DFT results

rev-vdW-DF2 predicts that trigonal ZrSe₂O₆ in P-3m1 (+1.5% biaxial strain in the (0001) plane) has a cell volume per atom of 16.2 Å^3/atom. revTPSS gives tetragonal MgScAl₆ in P4/mmm (-0.5% biaxial strain in the (001) plane) a cell volume per atom of 17.1 Å^3/atom. PET-OMat-S (machine-learned potential) gives triclinic In₂Ga₃AlAs₆ in P1 (C2 order with 43% unlike pairs) a cell volume per atom of 25.6 Å^3/atom. rVV10 predicts that trigonal Nb₂SSeTe₂ in P3m1 has a cell volume per atom of 24.9 Å^3/atom. DFT (PBEsol) gives BaLi4Sb2 in R-3m a cell volume per atom of 24.1 Å^3/atom. WC gives monoclinic Ti₄PbSiN₂ in P2/m a cell volume per atom of 13.8 Å^3/atom. r2SCAN+SOC gives tetragonal Mo₄ZrN₄ in I4/m a cell volume per atom of 11.1 Å^3/atom. EAM (force field) gives orthorhombic Pt₂Ag₅Au₅ in Pmmm a cell volume per atom of 16.4 Å^3/atom. DFT (PBEsol) predicts that monoclinic Zn₂Pb₅S₅Se₂ in Cm has a cell volume per atom of 25.7 Å^3/atom. DFT (r2SCAN) gives rhombohedral Y₂IrCu₃ in R-3m a cell volume per atom of 16.8 Å^3/atom. SevenNet-l3i5 (machine-learned potential) predicts that tetragonal ordered Mo₀.₅W₀.₅Si₂ in P4/nmm (-1% biaxial strain in the (001) plane) has a cell volume per atom of 13.4 Å^3/atom. PET-OMat-S (machine-learned potential) gives Sc2HfAs3 in I4/mmm a cell volume per atom of 20.3 Å^3/atom. HISS predicts that trigonal Cu₅Al₃ in P3m1 has a cell volume per atom of 13.4 Å^3/atom. DFT (PBEsol) gives PuFe2 in P63/mmc (remark: doubtful: the cells may be in different spin or electronic states, so their differences needn't come from the stated change) a cell volume per atom of 12.7 Å^3/atom. DFT (PBEsol) predicts that delafossite LuAgO₂ has a cell volume per atom of 15.4 Å^3/atom. SevenNet-0 (machine-learned potential) gives orthorhombic Ag₂HgPbSe₄ in Pmn2₁ a cell volume per atom of 30.1 Å^3/atom. PET-OMAD-S (machine-learned potential) gives monoclinic Ba₃Cu₆SiGe₂ in C2/m (C2/m order with 67% unlike pairs) a cell volume per atom of 21.2 Å^3/atom. MACE-MPA-0 (machine-learned potential) predicts that CoCuAl in Imma has a cell volume per atom of 12.9 Å^3/atom. DFT (LDA) gives CrSCl in P3m1 (at 4 GPa) a cell volume per atom of 16.6 Å^3/atom. DFT (PBEsol) predicts that AlZr4In5 in P4/mmm has a cell volume per atom of 21.3 Å^3/atom. DFT (LDA) gives Sr2FeAsO6 in I4/m (no spin) a cell volume per atom of 10.6 Å^3/atom. MS-B86bl gives trigonal praseodymium oxysulfide in P-3m1 (remark: doubtful: the cell isn't fully relaxed) a cell volume per atom of 18.7 Å^3/atom. rigid-ion Morse (force field) predicts that trigonal Zn₂MnO₃ in P-3m1 has a cell volume per atom of 9.6 Å^3/atom. DFT (PBEsol) predicts that Al6Si5 in R-3c (-1% uniaxial strain along [0001]) has a cell volume per atom of 19.0 Å^3/atom.